Computed values

Compound & Symmetry & Case & Theory & Remark & Result \\
\hline
the reaction Ir(EtCp)(cod)* → Ir(cyclo[C(CHCH3)CHCHCHCH])(cod)* + H* on Ir(211) precovered with 7.7 CO per nm² & - & 1.82 nm² cell, cod: 1,5-cyclooctadiene & harmonic transition-state theory on RPBE//rev-vdW-DF2 & any barrier to entering the layer is left out; may be too fast, as any rise to the separated fragments isn't counted & log10(reaction probability per collision from the gas) at 300 °C, site blocking by the layer ignored -22.6 \\
the transition state in the aqueous cleavage of the Ge-H bond of GeH2(SiH3)-H (a cluster model of SiGe) by water (helped by H3PO4) & - & 3 further explicit waters, etchant at 1 mol/L, direct path with no adduct; at this point: Ge-O forms, Ge-H breaks and 2 H transfers & ωB97M-V/SMD//B3LYP-D4 & - & Ge–H(leaving group) Wiberg bond index 0.37; q$_{IAO}$(central Ge) 0.47 e; q$_{IAO}$(leaving H) -0.15 e; Wiberg index of the developing Ge···O bond 0.27 \\
non-crystalline Ga$_2$O$_3$ & - & 12 O atoms (those within 4 Å of the defect) at interstitial H (charge -1; as H on metal; nearest metals Ga at 1.6 Å, Ga at 1.8 Å, Ga at 2.8 Å, Ga at 2.8 Å and Ga at 3.0 Å) & r²SCAN & not checked against measurements; a learned potential made the glass; usually not the lowest form at this charge; includes a lasting rearrangement of the glass; without the cell's charged background, about 0.2 eV higher per unit of positive charge & site-averaged initial-state O 1s CLBE shift relative to the same sites without the defect 0.02 eV \\
CO2 adsorbed on fluorinated wurtzite ZnO(10-10), with 11.9 F per nm² & - & coverage 0.75 per nm², intact & HSE06-D3//r2SCAN+rVV10 & not checked against measurements; the surface is metastable, as it has a lower form & E$_{slab}$+ads − E$_{slab}$ − E$_{ads}$,free -0.27 eV \\
single Mn adatom on the W(211) surface & - & - & RPBE & the same calculation in r2SCAN+rVV10 missed its lab check on metal adatoms & adatom adsorption energy, E$_{ads}$ = E(slab+atom) − E(slab) − E(atom) -3.438 eV \\
N$_2$O on N(CH$_3$)$_2$-precovered Mo(110) (4.5 N(CH$_3$)$_2$/nm²) & - & slab cell with a surface area of 1.12 nm² & rev-vdW-DF2 & this method missed its lab check on clean surfaces; an adsorbed state may be short-lived; it may split as it lands & chemisorption or physisorption energy (negative if bound) -2.27 eV \\
In-Ga-O in the amorphous phase (In:Ga at. ratio 1:5) & - & O atom (neighbours Ga at 1.90 Å (which has 4 O), Ga at 1.98 Å (4 O), Ga at 2.01 Å (4 O); 1.87 Å from the defect) at an O vacancy (charge +2; the missing O was bonded to 3 Ga; nearest metals Ga at 1.8 Å, Ga at 1.9 Å, Ga at 3.3 Å, Ga at 3.5 Å and Ga at 3.6 Å), broadening of 1 eV, energy axis shifted so the ZnO peak matches experiment & r2SCAN with half a core hole & such values missed their lab check; a learned potential made the glass; includes a lasting rearrangement of the glass & oxygen K-edge photoabsorption onset (defined by σ reaching 0.25 Mb) 532.42 eV; center of mass of the O K-edge XAS spectrum between 528 and 548 eV 538.92 eV; 1st peak energy in O K-XANES (of 4 peaks) 533.8 eV; O K-edge photoabsorption peak location (no. 2 of 4) 537.0 eV; O K-edge XANES peak position (peak 3 of 4) 539.3 eV; O K-edge XAS peak position (4th of 4 peaks) 541.7 eV \\
interphase-boundary diffusion of Mg along the coincidence-matched Cu(111)/Ru(0001) interface & - & near-coincidence match 13:12, rotated through 16.1°, Ru layer strained in plane by -2.7% and -2.7% & GGA-PBEsol & the same calculation in r2SCAN missed its lab check; an idealized interface & diffusion barrier of the Mg_CuV_Cu pair along [-101] 0.84 eV; diffusion barrier of the Mg_CuV_Cu pair along [1-21] 0.84 eV \\
diniobium nitride & P-31m & substitutional Ir impurity at the Nb site, element-rich limits at μ$_i$ = μ$_i$(pure element) or where a vacancy formation energy reaches zero, other compounds neglected & r²SCAN & not checked against measurements & solution energy of Ir under Nb-rich conditions, relative to bulk Ir 2.70 eV; solution energy of Ir under N-rich conditions, relative to bulk Ir 1.13 eV \\
AlH(CH$_3$)$_2$ adsorbed on (110)-oriented, Al/Co-terminated CoAl after predeposition of 14.3 Al atoms per nm² & - & slab cell with a surface area of 0.91 nm² & optB88-vdW//rev-vdW-DF2 & the same calculation in rev-vdW-DF2 missed its lab check on clean surfaces; it may split as it lands & chemisorption or physisorption energy (negative if bound) -1.76 eV \\
α-cristobalite SiO$_2$(101) slab bearing 4.9 single silanols (≡Si-OH) per square nanometer of surface & - & band of the torsion of OH bonded to Hf (one mode per cell) at the reacting site before the step Hf-O-H* + TiCl4 → Hf-O-TiCl3* + HCl (earlier: HfCl4 binds at O-H and loses Cl as HCl, then H2O replaces the grafted group's Cl with OH, releasing HCl (three times)), 1.6 nm² per periodic cell & rev-vdW-DF2 & not checked against measurements; less sure, as it couples to atoms that were held & IR intensity per cell with the field normal to the surface 17 km/mol \\
In-Zn-O in the amorphous phase (In:Zn at. ratio 5:1) & - & O atom (bonded to 4 In; 2.99 Å from the defect) at an O vacancy holding one H (charge -1; as H on metal; the missing O was bonded to 4 In; nearest metals In at 1.9 Å, In at 2.0 Å, In at 2.3 Å, In at 2.9 Å and Zn at 3.7 Å) & LAK on r2SCAN geometries & such values missed their lab check; a learned potential made the glass; it may ionize in a larger cell; metals trap two of the electrons, and in HSE06 such forms are almost never as stable as charge +1 & ¹⁷O quadrupole coupling C_Q (eQV_zz/h) -2.12 MHz \\
HfC & Fm-3m & Y migration by the vacancy mechanism, on Hf's site, paired with a vacancy of Hf & RPBE on r2SCAN geometries & not checked against measurements & E$_b$(solute–vacancy), with E$_b$ > 0 for attraction 0.74 eV \\
NH/Si-terminated CoSi$_2$(111) with an N precoverage of 9.9 nm⁻² & - & slab cell with a surface area of 1.12 nm² & r2SCAN+rVV10//rev-vdW-DF2 & the same calculation in rev-vdW-DF2 missed its lab check on clean surfaces; the surface itself rearranges; the layer rearranges into a higher form than its reference, and a lower one may exist; may include a further rebuilding of the surface & formation energy relative to NH$_3$(g) and H$_2$(g) -0.91 eV; change in adsorbate binding energy from the clean surface (positive = weakened, negative = strengthened) -1.33 eV \\
nitrogen-vacancy–hydrogen complex near the interface of Si$_3$N$_4$-capped polar GaN & - & Si$_3$N$_4$/GaN interface 2, nitrogen-polar (000-1) orientation of the GaN, 6.0 Å into the GaN & r²SCAN & one site in one model; the passivant doesn't stay bonded at the defect; not checked against measurements & H binding energy E$_b$ (free-atom reference, E$_F$ at the GaN VBM, positive = bound) 3.14 eV; binding energy with respect to free atomic hydrogen for a mid-gap Fermi level in GaN (positive means favourable) 1.96 eV \\
hexagonal boron nitride & - & pair made of a substitutional Al impurity at the B site and B on the N site, at the measured lattice, charge -1, spin 1/2, about Cs symmetry, nucleus: N with 3 B at 1.42 to 1.53 Å, 2.62 Å from the atom with the most spin, mean of 2 alike & HSE & - & atomic p spin population ρ$_p$ (PAW sphere) 0.015 electrons \\